Relaxed structures from a DFT study of Ga on Al's site next to S on N's site in AlN (P63mc)

They can include metastable forms and reference structures, such as a clean host or a free molecule. Learned potentials proposed many of the starting structures, and made any amorphous part.

A periodic cell (Al149GaN149S, charge +1), relaxed in DD-r2SCAN (23.6% exact exchange):
300
Lattice="15.468 0 0 -7.734 13.3956 0 0 0 14.8518" pbc="T T T"
Al -0.001 1.787 0
Al 3.09 1.785 0.002
Al 6.185 1.776 0.007
Al 9.281 1.776 0.007
Al 12.376 1.784 0.002
Al -1.545 4.464 0.001
Al 1.543 4.464 0.002
Al 4.629 4.46 0.012
Al 7.732 4.463 0.017
Al 10.837 4.458 0.015
Al -3.084 7.149 0.01
Al -0.001 7.146 0.002
Al 3.083 7.149 0.007
Al 6.183 7.145 0.017
Al 9.28 7.145 0.014
Al -4.633 9.831 0.01
Al -1.546 9.825 0.001
Al 1.543 9.825 0.001
Al 4.631 9.83 0.007
Al 7.731 9.837 0.015
Al -6.188 12.506 0.001
Al -3.094 12.503 0.002
Al -0.001 12.5 0.001
Al 3.091 12.502 0.002
Al 6.185 12.506 0.002
N -0.001 1.786 1.89
N 3.092 1.786 1.891
N 6.186 1.779 1.892
N 9.28 1.778 1.891
N 12.374 1.785 1.891
N -1.546 4.465 1.891
N 1.545 4.465 1.891
N 4.633 4.462 1.893
N 7.733 4.467 1.911
N 10.833 4.46 1.895
N -3.087 7.148 1.894
N -0.001 7.146 1.89
N 3.086 7.148 1.892
N 6.187 7.144 1.911
N 9.278 7.144 1.91
N -4.634 9.829 1.894
N -1.546 9.825 1.89
N 1.544 9.825 1.89
N 4.632 9.828 1.891
N 7.732 9.833 1.895
N -6.188 12.505 1.891
N -3.094 12.503 1.89
N -0.001 12.501 1.89
N 3.092 12.502 1.891
N 6.185 12.504 1.891
Al 1.545 0.894 2.475
Al 4.636 0.891 2.476
Al 7.733 0.888 2.476
Al 10.829 0.89 2.476
Al 13.921 0.894 2.475
Al -0.001 3.571 2.475
Al 3.086 3.569 2.479
Al 6.175 3.563 2.465
Al 9.29 3.562 2.465
Al 12.381 3.568 2.478
Al 4.625 6.247 2.465
Al 10.84 6.247 2.464
Al -1.543 6.25 2.475
Al 1.542 6.25 2.476
Al 7.733 6.252 2.491
Al -3.089 8.934 2.476
Al -0.001 8.931 2.474
Al 3.088 8.933 2.476
Al 6.182 8.945 2.465
Al 9.283 8.945 2.464
Al -4.64 11.615 2.475
Al -1.547 11.61 2.474
Al 1.545 11.609 2.475
Al 4.638 11.614 2.476
Al 7.733 11.618 2.478
N 6.171 3.559 4.349
N 9.295 3.558 4.348
N 4.62 6.245 4.349
N 10.846 6.245 4.349
N 6.181 8.951 4.348
N 9.284 8.951 4.349
N 1.545 0.895 4.366
N 4.636 0.891 4.365
N 7.733 0.891 4.366
N 10.831 0.89 4.365
N 13.921 0.894 4.365
N 0 3.571 4.366
N 3.089 3.571 4.369
N 12.379 3.57 4.367
N -1.542 6.249 4.364
N 1.542 6.25 4.365
N 7.733 6.252 4.418
N -3.091 8.932 4.364
N -0.001 8.931 4.365
N 3.091 8.932 4.366
N -4.641 11.617 4.364
N -1.547 11.61 4.365
N 1.545 11.61 4.365
N 4.639 11.615 4.365
N 7.733 11.616 4.367
Al -0.001 1.787 4.949
Al 3.09 1.785 4.95
Al 6.182 1.776 4.946
Al 9.285 1.775 4.946
Al 12.376 1.784 4.949
Al 7.733 4.411 4.889
Al -1.544 4.464 4.949
Al 1.543 4.464 4.95
Al 4.634 4.462 4.944
Al 10.833 4.46 4.94
Al -3.08 7.147 4.942
Al 0 7.146 4.947
Al 3.081 7.146 4.946
Al 6.139 7.172 4.889
Al 9.327 7.172 4.889
Al -4.633 9.835 4.942
Al -1.545 9.825 4.949
Al 1.543 9.825 4.949
Al 4.632 9.834 4.946
Al 7.731 9.832 4.94
Al -6.188 12.507 4.95
Al -3.093 12.503 4.947
Al -0.001 12.5 4.949
Al 3.091 12.502 4.947
Al 6.186 12.507 4.949
N -0.001 1.787 6.84
N 3.093 1.787 6.841
N 6.185 1.779 6.838
N 9.282 1.778 6.838
N 12.374 1.786 6.841
N 7.734 4.421 6.772
N -1.547 4.465 6.841
N 1.547 4.465 6.841
N 4.645 4.469 6.843
N 10.823 4.464 6.837
N -3.083 7.148 6.832
N 0 7.147 6.837
N 3.086 7.147 6.838
N 6.148 7.168 6.772
N 9.32 7.168 6.775
N -4.633 9.832 6.832
N -1.545 9.825 6.84
N 1.544 9.825 6.84
N 4.633 9.83 6.838
N 7.73 9.822 6.837
N -6.189 12.504 6.841
N -3.092 12.503 6.837
N -0.001 12.501 6.841
N 3.09 12.502 6.837
N 6.186 12.504 6.841
Al 7.734 6.252 6.996
Al 1.544 0.895 7.424
Al 4.636 0.889 7.419
Al 7.733 0.887 7.421
Al 10.831 0.888 7.419
Al 13.922 0.895 7.423
Al 0 3.571 7.424
Al 3.092 3.572 7.425
Al 6.185 3.561 7.412
Al 9.283 3.56 7.411
Al 12.376 3.57 7.423
Al -1.54 6.251 7.418
Al 1.54 6.25 7.419
Al 4.629 6.257 7.412
Al 10.844 6.252 7.4
Al -3.09 8.934 7.419
Al -0.001 8.931 7.422
Al 3.087 8.934 7.421
Al 6.177 8.94 7.411
Al 9.289 8.945 7.4
Al -4.638 11.617 7.418
Al -1.548 11.61 7.422
Al 1.545 11.61 7.422
Al 4.637 11.616 7.419
Al 7.732 11.613 7.423
S 7.718 6.243 9.249
N 1.543 0.896 9.315
N 4.626 0.882 9.311
N 7.733 0.887 9.319
N 10.84 0.88 9.311
N 13.923 0.895 9.314
N 6.164 3.523 9.315
N 9.302 3.523 9.315
N 0 3.569 9.315
N 3.093 3.573 9.318
N 12.378 3.567 9.316
N -1.525 6.246 9.31
N 1.529 6.246 9.311
N 10.915 6.23 9.295
N 4.585 6.257 9.315
N -3.092 8.932 9.318
N -0.001 8.93 9.315
N 3.087 8.934 9.319
N 6.155 8.975 9.315
N 9.305 9.018 9.295
N -4.635 11.632 9.31
N -1.549 11.61 9.315
N 1.546 11.61 9.315
N 4.635 11.628 9.311
N 7.73 11.617 9.316
Al 6.162 1.739 9.902
Al 9.303 1.738 9.902
Al -0.001 1.787 9.9
Al 3.087 1.785 9.899
Al 12.38 1.782 9.899
Al -1.542 4.461 9.898
Al 1.542 4.462 9.899
Al 4.632 4.461 9.908
Al 10.839 4.45 9.909
Al -3.037 7.146 9.902
Al 0.001 7.146 9.901
Al 3.04 7.148 9.902
Al -1.542 9.827 9.9
Al 1.538 9.828 9.901
Al 7.726 9.843 9.909
Al -4.612 9.873 9.902
Al 4.609 9.869 9.902
Al -6.189 12.51 9.898
Al -3.093 12.504 9.901
Al -0.001 12.494 9.901
Al 3.091 12.502 9.901
Al 6.185 12.511 9.899
Al 7.733 4.181 10.007
Al 5.94 7.287 10.007
Ga 9.521 7.284 10.009
N -0.001 1.786 11.791
N 3.093 1.786 11.79
N 6.184 1.781 11.794
N 9.282 1.782 11.794
N 12.373 1.785 11.791
N 7.732 4.434 11.839
N -1.548 4.466 11.79
N 1.545 4.466 11.79
N 4.642 4.467 11.801
N 10.824 4.467 11.801
N -3.092 7.143 11.794
N -0.001 7.146 11.792
N 3.087 7.145 11.794
N 6.159 7.16 11.839
N -4.642 9.827 11.794
N -1.548 9.823 11.791
N 1.544 9.825 11.791
N 4.637 9.828 11.794
N 7.733 9.82 11.801
N -6.188 12.503 11.79
N -3.094 12.502 11.791
N -0.001 12.501 11.791
N 3.091 12.502 11.791
N 6.185 12.503 11.791
N 9.301 7.157 11.893
Al 1.544 0.894 12.376
Al 4.634 0.888 12.381
Al 7.733 0.887 12.381
Al 10.831 0.888 12.381
Al 13.921 0.894 12.377
Al -0.001 3.571 12.376
Al 3.086 3.569 12.377
Al 6.166 3.555 12.414
Al 9.299 3.556 12.414
Al 12.38 3.568 12.378
Al -1.542 6.249 12.381
Al 1.539 6.249 12.381
Al 4.614 6.243 12.414
Al 7.724 6.247 12.394
Al 10.854 6.239 12.425
Al -3.092 8.932 12.38
Al -0.002 8.931 12.378
Al 3.087 8.934 12.381
Al 6.181 8.955 12.414
Al 9.283 8.961 12.425
Al -4.64 11.617 12.381
Al -1.548 11.609 12.378
Al 1.545 11.609 12.378
Al 4.637 11.617 12.381
Al 7.732 11.618 12.378
N 1.545 0.894 14.266
N 4.638 0.893 14.268
N 7.733 0.892 14.268
N 10.828 0.892 14.268
N 13.92 0.894 14.266
N -0.001 3.572 14.266
N 3.09 3.571 14.266
N 6.182 3.569 14.291
N 9.283 3.569 14.291
N 12.376 3.57 14.267
N 4.634 6.25 14.291
N 7.729 6.249 14.28
N 10.834 6.247 14.299
N -1.546 6.251 14.268
N 1.544 6.251 14.268
N -3.095 8.931 14.269
N -0.001 8.93 14.267
N 3.091 8.931 14.268
N 6.185 8.936 14.291
N 9.28 8.939 14.299
N -4.642 11.612 14.268
N -1.548 11.61 14.267
N 1.546 11.61 14.267
N 4.639 11.612 14.268
N 7.732 11.613 14.267

A periodic cell (Al149GaN149S, net moment 1 μB), relaxed in DD-r2SCAN (23.6% exact exchange):
300
Lattice="15.468 0 0 -7.734 13.3956 0 0 0 14.8518" pbc="T T T"
Al 0 1.787 0.001
Al 3.09 1.785 0.003
Al 6.184 1.777 0.009
Al 9.28 1.777 0.005
Al 12.376 1.784 0
Al -1.543 4.462 0.001
Al 1.543 4.464 0.003
Al 4.63 4.46 0.013
Al 7.728 4.459 0.015
Al 10.837 4.456 0.015
Al -3.08 7.146 0.004
Al 0.002 7.145 0.003
Al 3.083 7.147 0.009
Al 6.178 7.144 0.015
Al -4.632 9.836 0.004
Al -1.545 9.825 -0.001
Al 1.544 9.825 0
Al 4.631 9.829 0.005
Al 7.729 9.838 0.015
Al -6.189 12.509 0.001
Al -3.093 12.506 0.003
Al -0.001 12.501 0
Al 3.091 12.502 0.003
Al 6.185 12.506 0
N 0 1.787 1.892
N 3.092 1.786 1.894
N 6.185 1.78 1.894
N 9.279 1.777 1.89
N 12.374 1.783 1.889
N -1.545 4.462 1.89
N 1.545 4.465 1.894
N 4.633 4.462 1.896
N 7.73 4.461 1.907
N 10.833 4.455 1.895
N -3.084 7.148 1.889
N 0.003 7.146 1.891
N 3.086 7.147 1.894
N 6.181 7.145 1.907
N 9.277 7.143 1.895
N -4.633 9.832 1.889
N -1.542 9.827 1.888
N 1.546 9.825 1.889
N 4.631 9.829 1.89
N 7.727 9.835 1.895
N -6.19 12.508 1.89
N -3.092 12.506 1.891
N 0 12.502 1.889
N 3.091 12.502 1.891
N 6.184 12.506 1.889
Al 1.545 0.894 2.479
Al 4.637 0.891 2.479
Al 7.733 0.888 2.477
Al 10.829 0.891 2.475
Al 13.921 0.894 2.476
Al -0.001 3.571 2.479
Al 3.087 3.569 2.481
Al 6.177 3.564 2.47
Al 9.286 3.561 2.463
Al 12.382 3.567 2.476
Al -1.542 6.249 2.471
Al 4.627 6.248 2.47
Al 10.838 6.248 2.451
Al 1.542 6.251 2.479
Al 7.732 6.251 2.475
Al -3.089 8.934 2.467
Al 0.001 8.931 2.473
Al 3.088 8.933 2.477
Al 6.18 8.942 2.463
Al 9.282 8.942 2.451
Al -4.64 11.616 2.471
Al -1.547 11.611 2.473
Al 1.545 11.61 2.475
Al 4.638 11.614 2.475
Al 7.732 11.62 2.476
N 9.287 3.557 4.344
N 10.844 6.243 4.335
N 6.177 8.945 4.344
N 9.282 8.95 4.335
N 1.545 0.895 4.369
N 4.636 0.892 4.369
N 7.732 0.891 4.366
N 10.83 0.891 4.364
N 13.922 0.894 4.365
N 0 3.572 4.369
N 3.09 3.571 4.372
N 6.173 3.562 4.355
N 12.382 3.567 4.361
N -1.539 6.248 4.357
N 1.543 6.25 4.369
N 4.623 6.246 4.355
N 7.732 6.251 4.39
N -3.088 8.934 4.351
N 0.003 8.929 4.361
N 3.091 8.931 4.366
N -4.641 11.619 4.357
N -1.547 11.614 4.361
N 1.545 11.61 4.364
N 4.639 11.614 4.364
N 7.733 11.621 4.361
Al 6.183 1.778 4.95
Al 9.283 1.777 4.946
Al 7.734 4.427 4.897
Al 4.635 4.463 4.949
Al 10.832 4.457 4.926
Al -3.082 7.147 4.93
Al 3.083 7.146 4.95
Al 6.153 7.165 4.897
Al 9.319 7.167 4.881
Al -4.633 9.833 4.93
Al -1.543 9.827 4.94
Al 1.544 9.824 4.95
Al 4.633 9.831 4.946
Al 7.728 9.832 4.926
Al -0.002 12.501 4.95
Al 3.092 12.502 4.948
Al -0.001 1.787 4.953
Al 3.091 1.785 4.955
Al 12.376 1.785 4.95
Al -1.546 4.467 4.953
Al 1.543 4.465 4.955
Al -0.003 7.145 4.951
Al -6.186 12.504 4.953
Al -3.095 12.501 4.951
Al 6.187 12.506 4.95
N 0 1.787 6.843
N 3.093 1.787 6.845
N 6.185 1.781 6.842
N 9.28 1.777 6.836
N 12.375 1.784 6.839
N 7.735 4.433 6.784
N 10.823 4.447 6.807
N -1.55 4.469 6.845
N 1.546 4.465 6.845
N 4.644 4.468 6.846
N -0.002 7.146 6.84
N 3.088 7.146 6.842
N -3.082 7.151 6.809
N 6.159 7.163 6.784
N 9.32 7.168 6.755
N -4.63 9.831 6.809
N -1.534 9.832 6.821
N 1.546 9.825 6.839
N 4.631 9.829 6.836
N 7.715 9.83 6.807
N -6.186 12.5 6.845
N -3.094 12.501 6.84
N 0.001 12.503 6.839
N 3.091 12.502 6.837
N 6.184 12.505 6.839
Al 7.748 6.26 7.076
Al 1.545 0.89 7.429
Al 4.636 0.886 7.424
Al 7.734 0.888 7.424
Al 10.831 0.889 7.42
Al 13.921 0.894 7.426
Al -0.004 3.574 7.429
Al 3.092 3.572 7.429
Al 6.189 3.566 7.417
Al 9.286 3.562 7.41
Al 12.372 3.571 7.424
Al 10.845 6.239 7.379
Al -1.555 6.259 7.436
Al 1.538 6.252 7.424
Al 4.635 6.257 7.417
Al -3.082 8.938 7.401
Al -0.002 8.932 7.423
Al 3.088 8.934 7.424
Al 6.18 8.942 7.41
Al 9.279 8.953 7.379
Al -4.638 11.6 7.436
Al -1.547 11.609 7.423
Al 1.545 11.61 7.423
Al 4.638 11.616 7.42
Al 7.731 11.609 7.424
N 10.943 6.145 9.226
N 9.245 9.085 9.226
N 1.546 0.892 9.318
N 4.629 0.882 9.315
N 7.733 0.887 9.32
N 10.838 0.878 9.313
N 13.923 0.895 9.316
N 6.171 3.533 9.318
N 9.298 3.512 9.312
N 12.385 3.548 9.316
N -0.002 3.573 9.318
N 3.094 3.573 9.321
N 1.53 6.248 9.315
N -1.544 6.263 9.326
N 4.598 6.258 9.318
S 7.829 6.307 9.314
N 0.011 8.934 9.315
N 3.087 8.934 9.32
N -3.04 8.962 9.273
N 6.143 8.977 9.313
N -4.63 11.607 9.326
N -1.539 11.619 9.315
N 1.547 11.611 9.317
N 4.632 11.628 9.313
N 7.717 11.632 9.316
Al 6.166 1.746 9.903
Al 9.3 1.74 9.904
Al -0.001 1.787 9.9
Al 3.089 1.782 9.901
Al 12.382 1.778 9.902
Al 10.841 4.438 9.898
Al -1.553 4.475 9.898
Al 1.54 4.464 9.901
Al 4.636 4.464 9.909
Al -0.011 7.148 9.902
Al 3.048 7.148 9.903
Al -3.11 7.181 9.919
Al -4.617 9.792 9.919
Al -1.531 9.833 9.893
Al 1.542 9.828 9.903
Al 7.716 9.85 9.898
Al 4.609 9.864 9.904
Al -6.182 12.494 9.898
Al -3.096 12.493 9.902
Al 0 12.497 9.903
Al 3.091 12.502 9.902
Al 6.183 12.514 9.902
Al 7.742 4.221 9.996
Al 5.979 7.275 9.996
Ga 9.755 7.419 10.09
N -0.001 1.786 11.792
N 3.093 1.787 11.793
N 6.184 1.781 11.795
N 9.282 1.78 11.797
N 12.373 1.783 11.794
N 7.727 4.428 11.84
N -1.544 4.462 11.793
N 1.546 4.466 11.793
N 4.64 4.466 11.802
N 10.824 4.466 11.799
N -3.07 7.133 11.832
N 0.006 7.146 11.795
N 3.087 7.145 11.795
N 6.15 7.158 11.84
N -1.547 9.824 11.79
N 1.545 9.826 11.794
N 4.635 9.829 11.797
N 7.732 9.822 11.799
N -4.639 9.851 11.832
N -6.19 12.508 11.793
N -3.09 12.508 11.795
N 0 12.502 11.794
N 3.091 12.502 11.793
N 6.183 12.504 11.794
N 9.275 7.142 11.97
Al 1.543 0.894 12.375
Al 4.636 0.89 12.381
Al 7.732 0.888 12.381
Al 10.831 0.889 12.381
Al 13.922 0.894 12.377
Al -0.001 3.57 12.375
Al 3.086 3.569 12.379
Al 6.167 3.554 12.41
Al 9.297 3.561 12.409
Al 12.378 3.571 12.375
Al -1.533 6.245 12.386
Al 4.614 6.244 12.41
Al 7.715 6.242 12.4
Al 10.85 6.245 12.431
Al 1.541 6.25 12.381
Al -3.098 8.929 12.382
Al -0.004 8.931 12.376
Al 3.088 8.933 12.381
Al 6.185 8.952 12.409
Al 9.286 8.954 12.431
Al -4.639 11.626 12.386
Al -1.549 11.607 12.376
Al 1.545 11.609 12.379
Al 4.638 11.616 12.381
Al 7.734 11.615 12.375
N 1.545 0.897 14.267
N 4.638 0.895 14.27
N 7.732 0.892 14.269
N 10.828 0.891 14.27
N 13.921 0.894 14.267
N 0.001 3.57 14.267
N 3.09 3.571 14.269
N 6.178 3.565 14.29
N 9.283 3.568 14.29
N 12.377 3.568 14.267
N -1.535 6.245 14.277
N 1.547 6.249 14.27
N 4.629 6.248 14.29
N 7.713 6.24 14.293
N 10.84 6.24 14.311
N -3.091 8.933 14.276
N 0.001 8.931 14.268
N 3.091 8.93 14.269
N 6.183 8.936 14.29
N 9.277 8.948 14.311
N -4.641 11.624 14.277
N -1.547 11.611 14.268
N 1.546 11.61 14.269
N 4.638 11.612 14.27
N 7.731 11.616 14.267
Al 9.276 7.143 14.843

A periodic cell (Al149GaN149S, charge -1), relaxed in DD-r2SCAN (23.6% exact exchange):
300
Lattice="15.468 0 0 -7.734 13.3956 0 0 0 14.8518" pbc="T T T"
Al 0.001 1.787 0.002
Al 3.091 1.785 0.004
Al 6.183 1.777 0.01
Al 9.281 1.778 0.003
Al -1.541 4.46 0.001
Al 1.544 4.464 0.004
Al 4.63 4.46 0.014
Al 7.724 4.453 0.018
Al 10.838 4.456 0.01
Al 0.007 7.144 0.004
Al 3.083 7.147 0.01
Al 6.171 7.143 0.018
Al 1.545 9.825 0
Al 4.633 9.829 0.003
Al 7.731 9.838 0.01
Al -6.189 12.511 0.001
Al -3.09 12.509 0.004
Al 0 12.501 0
Al 3.093 12.502 0.003
N 0 1.787 1.894
N 3.092 1.786 1.896
N 6.185 1.779 1.897
N 9.28 1.774 1.888
N 12.375 1.781 1.888
N 10.833 4.45 1.892
N -1.542 4.459 1.889
N 1.546 4.465 1.896
N 4.633 4.461 1.899
N 7.728 4.454 1.907
N -3.079 7.147 1.882
N 0.008 7.146 1.891
N 3.086 7.147 1.897
N 6.175 7.146 1.907
N 9.275 7.142 1.874
N -4.631 9.835 1.882
N -1.536 9.83 1.887
N 1.548 9.826 1.889
N 4.629 9.829 1.888
N 7.723 9.836 1.892
N -6.191 12.51 1.889
N -3.088 12.509 1.891
N 0.003 12.503 1.889
N 3.092 12.502 1.891
N 6.183 12.507 1.888
Al 10.835 6.25 2.434
Al 9.284 8.938 2.434
Al 1.545 0.893 2.482
Al 4.637 0.891 2.483
Al 7.734 0.889 2.478
Al 10.83 0.891 2.474
Al 13.922 0.894 2.477
Al -0.001 3.571 2.482
Al 3.087 3.569 2.484
Al 6.177 3.563 2.474
Al 9.285 3.56 2.46
Al 12.383 3.566 2.472
Al -1.541 6.249 2.465
Al 4.628 6.248 2.474
Al 1.543 6.251 2.483
Al 7.734 6.252 2.46
Al -3.088 8.934 2.455
Al 0.003 8.93 2.472
Al 3.089 8.933 2.478
Al 6.178 8.941 2.46
Al -4.64 11.616 2.465
Al -1.546 11.613 2.472
Al 1.546 11.61 2.475
Al 4.639 11.613 2.474
Al 7.733 11.621 2.472
N 9.282 3.555 4.338
N -1.537 6.246 4.349
N 10.843 6.243 4.318
N -3.085 8.936 4.336
N 6.173 8.941 4.338
N 9.281 8.949 4.318
N -4.64 11.621 4.349
N 1.546 0.894 4.372
N 4.637 0.892 4.372
N 7.732 0.891 4.366
N 10.83 0.891 4.363
N 13.922 0.894 4.365
N 0 3.571 4.372
N 3.089 3.57 4.374
N 6.173 3.562 4.36
N 12.386 3.565 4.353
N 1.544 6.249 4.372
N 4.624 6.245 4.36
N 7.73 6.25 4.371
N 0.006 8.928 4.357
N 3.091 8.93 4.366
N -1.546 11.617 4.357
N 1.546 11.61 4.364
N 4.639 11.613 4.363
N 7.733 11.624 4.353
Al 9.283 1.779 4.947
Al 7.735 4.435 4.899
Al 10.831 4.455 4.91
Al -3.084 7.148 4.918
Al 6.161 7.162 4.899
Al 9.316 7.165 4.872
Al -4.633 9.831 4.918
Al -1.541 9.827 4.931
Al 4.635 9.83 4.947
Al 7.726 9.832 4.91
Al 3.093 12.503 4.949
Al -0.001 1.786 4.958
Al 3.091 1.783 4.959
Al 6.183 1.778 4.954
Al 12.377 1.787 4.952
Al -1.548 4.47 4.956
Al 1.543 4.465 4.959
Al 4.635 4.463 4.954
Al -0.006 7.144 4.954
Al 3.084 7.146 4.954
Al 1.544 9.824 4.951
Al -6.184 12.5 4.956
Al -3.097 12.498 4.954
Al -0.002 12.501 4.951
Al 6.189 12.505 4.952
N 9.321 7.168 6.738
N 0.001 1.787 6.847
N 3.093 1.786 6.848
N 6.185 1.782 6.845
N 9.279 1.775 6.835
N 12.376 1.783 6.838
N 7.735 4.439 6.787
N 10.821 4.431 6.778
N -1.552 4.472 6.847
N 1.546 4.465 6.848
N 4.643 4.467 6.849
N -0.005 7.146 6.842
N 3.089 7.145 6.845
N -3.081 7.155 6.788
N 6.165 7.159 6.787
N -4.625 9.83 6.788
N -1.523 9.838 6.804
N 1.549 9.826 6.839
N 4.63 9.829 6.835
N 7.701 9.835 6.778
N -6.184 12.495 6.847
N -3.095 12.498 6.842
N 0.002 12.504 6.839
N 3.092 12.502 6.837
N 6.185 12.506 6.838
Al 7.76 6.267 7.113
Al 1.546 0.884 7.434
Al 4.635 0.882 7.429
Al 7.735 0.888 7.426
Al 10.832 0.891 7.422
Al 13.921 0.893 7.429
Al -0.008 3.576 7.434
Al 3.091 3.571 7.433
Al 6.192 3.569 7.42
Al 9.29 3.564 7.409
Al 12.366 3.576 7.428
Al 10.849 6.229 7.365
Al 1.534 6.253 7.429
Al 4.639 6.257 7.42
Al -3.075 8.941 7.389
Al -0.003 8.933 7.424
Al 3.089 8.934 7.426
Al 6.185 8.943 7.409
Al 9.272 8.961 7.365
Al -1.546 11.606 7.424
Al 1.546 11.609 7.425
Al 4.64 11.615 7.422
Al 7.733 11.602 7.428
Al -1.57 6.267 7.453
Al -4.639 11.583 7.453
N 10.973 6.076 9.169
N -2.992 8.989 9.237
N 9.201 9.145 9.169
N 1.548 0.89 9.322
N 4.631 0.881 9.318
N 7.735 0.887 9.321
N 10.838 0.876 9.315
N 13.923 0.895 9.318
N 6.174 3.539 9.32
N 9.294 3.504 9.31
N 12.394 3.529 9.318
N -0.003 3.575 9.322
N 3.095 3.573 9.324
N 1.532 6.25 9.318
N -1.555 6.275 9.338
N 4.605 6.258 9.32
S 7.882 6.337 9.345
N 0.025 8.937 9.315
N 3.089 8.935 9.321
N 6.135 8.977 9.31
N -4.624 11.591 9.338
N -1.529 11.629 9.315
N 1.55 11.612 9.318
N 4.631 11.628 9.315
N 7.706 11.649 9.318
Al 6.169 1.749 9.903
Al 9.299 1.742 9.905
Al 0 1.786 9.899
Al 3.09 1.78 9.902
Al 12.384 1.773 9.905
Al 10.847 4.43 9.887
Al -1.562 4.487 9.898
Al 1.539 4.466 9.902
Al 4.639 4.465 9.91
Al 3.052 7.148 9.903
Al -3.182 7.218 9.936
Al -0.021 7.15 9.904
Al -4.621 9.711 9.936
Al -1.52 9.839 9.889
Al 1.546 9.828 9.905
Al 4.611 9.862 9.905
Al 7.713 9.858 9.887
Al -6.176 12.479 9.898
Al -3.099 12.482 9.904
Al 0.003 12.501 9.905
Al 3.091 12.502 9.904
Al 6.181 12.518 9.905
Al 7.748 4.242 9.992
Al 6.001 7.269 9.992
Ga 9.88 7.491 10.141
N -0.001 1.786 11.792
N 3.094 1.788 11.795
N 6.185 1.781 11.795
N 9.284 1.78 11.8
N 12.374 1.781 11.798
N 7.721 4.422 11.842
N -1.54 4.458 11.797
N 1.548 4.465 11.795
N 4.639 4.465 11.804
N 10.827 4.464 11.796
N 0.016 7.147 11.799
N 3.087 7.146 11.795
N 6.143 7.156 11.842
N -1.54 9.828 11.79
N 1.549 9.827 11.797
N 4.636 9.83 11.8
N 7.732 9.824 11.796
N -6.19 12.513 11.797
N -3.083 12.516 11.799
N 0.004 12.504 11.797
N 3.092 12.502 11.795
N 6.182 12.506 11.798
N -3.042 7.128 11.871
N -4.629 9.877 11.871
N 9.244 7.124 12.054
Al 1.543 0.895 12.374
Al 4.638 0.892 12.381
Al 7.734 0.89 12.381
Al 10.832 0.89 12.382
Al 13.923 0.895 12.379
Al -0.001 3.569 12.374
Al 3.087 3.569 12.38
Al 6.168 3.552 12.409
Al 9.299 3.567 12.405
Al 12.378 3.575 12.372
Al -1.52 6.242 12.392
Al 4.613 6.245 12.409
Al 7.702 6.233 12.417
Al 1.544 6.251 12.381
Al 10.848 6.257 12.423
Al -3.098 8.928 12.383
Al -0.003 8.93 12.376
Al 3.09 8.933 12.381
Al 6.191 8.949 12.405
Al 9.296 8.946 12.423
Al -4.635 11.638 12.392
Al -1.549 11.608 12.376
Al 1.546 11.61 12.38
Al 4.639 11.615 12.382
Al 7.738 11.612 12.372
N 1.545 0.9 14.268
N 4.639 0.898 14.271
N 7.732 0.893 14.271
N 10.828 0.89 14.27
N 13.923 0.895 14.269
N 0.005 3.568 14.268
N 3.09 3.57 14.272
N 6.174 3.561 14.29
N 9.282 3.567 14.289
N 12.38 3.565 14.267
N -1.522 6.24 14.287
N 1.55 6.248 14.271
N 4.623 6.246 14.29
N 7.691 6.227 14.313
N 10.849 6.234 14.315
N -3.084 8.936 14.283
N 0.005 8.931 14.269
N 3.092 8.93 14.271
N 6.182 8.935 14.289
N 9.276 8.959 14.315
N -4.638 11.638 14.287
N -1.545 11.614 14.269
N 1.548 11.611 14.27
N 4.638 11.612 14.27
N 7.731 11.619 14.267
Al -3.074 7.144 14.844
Al 9.273 7.14 14.806
Al -4.631 9.841 14.844
Al -1.543 9.826 14.85
Al 12.377 1.784 14.85
Al 6.187 12.506 14.85
